| Compound | Symmetry | Case | Method | Remark | Result |
|---|---|---|---|---|---|
| Mg4AlSn | P4/mmm | Hg substituting for Al, 1 in 4 | r2SCAN | - | density of states within about 0.4 eV of the Fermi energy 0.312 states/eV per atom |
| TiPd12Sn3 | P4/mmm | Ga substituting for Sn (site 2 of 2), 1 in 6 | SOGGA | - | density of states within about 0.4 eV of the Fermi energy 0.409 states/eV per atom |
| tetragonal Al6CuNi3Ru2 | P4mm, #99 | neutral Cu on the Al site (Cu_Al) (site 1 of 6), 48-atom supercell | HISS | - | density of states within about 0.4 eV of the Fermi energy 0.285 states/eV per atom |
| tetragonal Pt9Mn2Hf | P4/mmm, #123 | - | r2SCAN | - | density of states within about 0.4 eV of the Fermi energy 0.648 states/eV per atom; spin polarization near EF 18.61 %; largest local spin magnetic moment μ_spin 4.186 μ_B |
| trigonal TlPdY | P31m, #157 | neutral Pd on the Tl site (Pd_Tl), 27-atom supercell | TM | - | density of states within about 0.4 eV of the Fermi energy 0.637 states/eV per atom |
| orthorhombic nickel monosilicide (NiSi) | Pmmn, #59 | Sn on the Si site (Sn_Si), 1/16 substitution | HSE06 | doubtful: the cells may differ in a second way, such as a distortion that only some of them made, so their differences needn't come from the stated change | density of states within about 0.4 eV of the Fermi energy 0.228 states/eV per atom |
| monoclinic Ge8Si5C3 | Cm, #8 | neutral vacant C site (Va_C) (site 1 of 3), 48-atom supercell | GFN1-xTB (tight binding) | - | density of states within about 0.4 eV of the Fermi energy 0.194 states/eV per atom |
| ZrPd2Sb | P63/mmc | Ga substituting for Sb, 1 in 8 | PBEsol | - | density of states within about 0.4 eV of the Fermi energy 0.542 states/eV per atom |
| MgZn2-type Tc2Sc | - | Zr on the Sc site (Zr_Sc), 1/12 substitution | HSE06 | - | density of states within about 0.4 eV of the Fermi energy 0.605 states/eV per atom |
| Pt2Si | I4/mmm | Pb substituting for Pt, 1 in 16 | r2SCAN+SOC | - | density of states within about 0.4 eV of the Fermi energy 0.344 states/eV per atom |
| trigonal In2AgNiPd | P3m1, #156 | - | WC | - | density of states within about 0.4 eV of the Fermi energy 0.507 states/eV per atom |
| La2Pt3AgGe4 | C222 | Zn substituting for Ge (site 3 of 3), 1 in 12 | optB88-vdW | - | density of states within about 0.4 eV of the Fermi energy 0.472 states/eV per atom |
| orthorhombic AuPtCa2 | Amm2, #38 | Zr on the Ca site (Zr_Ca) (next to 4 Au and 3 Pt), 1/12 substitution | r2SCAN | - | density of states within about 0.4 eV of the Fermi energy 0.434 states/eV per atom |
| delafossite PdCoO2 | R-3m | Rh substituting for Pd, 14.3% Rh | PBEsol | - | density of states within about 0.4 eV of the Fermi energy 0.400 states/eV per atom |
| orthorhombic Sc3Te4 | Pbam, #55 | neutral vacant Te site (Va_Te) (4-fold site), 28-atom supercell | MS0 | - | density of states within about 0.4 eV of the Fermi energy 0.442 states/eV per atom |
| ScAl2Si2 | P-3m1 | Mn substituting for Sc, 16.7% Mn | r2SCAN | doubtful: the k-mesh, or the interpolation on it, may be too coarse | density of states within about 0.4 eV of the Fermi energy 0.312 states/eV per atom |